Calculated properties

When LiSrN (P4_2/mmc) is calculated with r2SCAN, the distance to the next valence band is 0.29 eV.
We ran r2SCAN on IrZn4 (Im-3m) and found that its absorption of a small sphere in water (400 to 700 nm) is 15 μm²/μm³ and its absorption of a small sphere in water (700 to 1350 nm) is 11 μm²/μm³.
When Rb2ScPu3O12 (C2) is calculated with r2SCAN, the hole mass (at 21° from [101]) is 8.3 m_e, the hole mass (along b) is 10 m_e and the hole mass (at 11° from [10−1]) is 46 m_e.
We ran r2SCAN on BaCaMg2Sn2 (P-3m1) (remark: metallic, and in good metals electrons carry most of the heat) and found that its bulk over shear modulus is 1.32, its longitudinal sound speed is 4.21 km/s, its transverse sound speed is 2.59 km/s, its mean sound speed is 2.85 km/s, its Debye temperature is 273 K and its minimum lattice thermal conductivity is 0.54 W/(m K).